Simulation summary

| Formula | Symmetry | System | Functional | Remark | Result |
|---|---|---|---|---|---|
| loss of one H atom from adsorbed PH3 to the Al/Ru-terminated RuAl(110) surface, leaving PH2* and H* | - | - | optB88-vdW//rev-vdW-DF2 | not checked against measurements | reaction energy (each species adsorbed separately) -0.90 eV |
| short-circuited LaNiO3(001)/wurtzite GaN(0001)/LaNiO3(001) capacitor with LaO-terminated electrodes | - | d = 8 cation planes, cubic perovskite LaNiO3 strained onto the film lattice, single-domain state | HSE06 band edges on the r²SCAN+rVV10 line-up | this method missed its lab check; an electrode reconstructed; an interface reacted; in GaN, electron barriers came out too high and hole barriers too low | electron barrier (interface that the polarization points away from) 1.89 eV; electron barrier (interface that the polarization points toward) 0.97 eV; hole barrier (interface that the polarization points away from) 1.38 eV; hole barrier (interface that the polarization points toward) 2.30 eV |
| hydroxylated β-Ga2O3(010) with 5.8 terminal and 5.8 bridging OH/nm² | - | reaction O-In(NMe2)2* + H2O → O-In(NMe2)(OH)* + HNMe2 (co-reactant's ligand exchange; following O-H* + In(NMe2)3 → O-In(NMe2)2* + HNMe2; the grafted In is bonded to one O and two OH of the surface), A = 1.37 nm² per surface cell | ωB97M-V//r²SCAN+rVV10 | not checked against measurements | adsorption energy before reaction (negative if bound) -0.74 eV; reaction energy (from the separated reactants to the separated products, at the best site found) -0.65 eV; reaction energy (from the separated reactants to the adsorbed products, before desorption) -1.17 eV |
| Cu3Al | Pmmn, no. 59 | O at a vacancy of Cu near Cu on Al's site, with b the longer of the a and b axes | RPBE + defect scattering theory | not checked against measurements | residual resistivity in the dilute limit (averaged over directions) 14.7 μΩ cm per at.% |
| amorphous oxide with a metal composition of In:Ga:Zn = 1:4:1 | - | Ga atom (bonded to 4 O; 3.77 Å from the defect) at interstitial H (charge +1; as a hydroxyl; nearest metals Ga at 2.3 Å, Ga at 2.6 Å, In at 2.7 Å, Zn at 3.0 Å and Ga at 3.2 Å) | LAK on r²SCAN geometries | such values missed their lab check; a learned potential made the glass | quadrupole coupling C_Q of ⁷¹Ga 16.0 MHz |
| amorphous oxide with a metal composition of In:Ga:Zn = 2:1:3 | - | O atom (bonded to 1 In, 1 Ga and 2 Zn; 3.22 Å from the defect) at an O vacancy holding one H (charge -1; as H on metal; the missing O was bonded to 2 In, 1 Ga and 1 Zn; nearest metals In at 2.0 Å, In at 2.2 Å, Zn at 2.5 Å, Ga at 3.0 Å and Zn at 3.1 Å) | r²SCAN | such values missed their lab check; a learned potential made the glass; metals trap two of the electrons, and in HSE06 such forms are almost never as stable as charge +1 | quadrupole coupling C_Q of ¹⁷O -3.28 MHz; field-gradient asymmetry η 0.35 |
| AlN | - | As-on-N substitution (As_N), total magnetic moment 1 μB for q = +3 and 2 μB for q = +2 | DD-r²SCAN + one-dimensional multiphonon theory with HSE06 coupling | the spin is unsure; one vibration describes it poorly; the repulsion is overstated; such values missed their lab check badly, and real capture can be far faster | direct multiphonon capture cross-section at 300 K (hole capture at charge +2) 1.9e-20 cm² |
| O dangling bond (backed by one Si) with added H near the interface of amorphous SiO2 on monolayer MoS2 | - | 3.4 Å from interface 2 on the amorphous SiO2 side | HISS | one site in one model; shallow levels aren't counted; a lower structure may be missing | stable charge across the gap of monolayer MoS2 0.00 e |